Simulation summary

polar Pca2₁ phase of HfO₂ with 6.25 cat.% Ce, (001) film at -3% biaxial strain, one quasi-random Hf30Ce2O64 cell, uniform polarization reversal through the tetragonal structure by DFT (PBEsol) (remark: not checked against measurements) → polarization switching barrier 66.4 meV per formula unit, end-point energy difference of the switching path (final minus initial) at fixed dopant arrangement 3.0 meV per formula unit, half the switched polarization along c 60.2 μC/cm²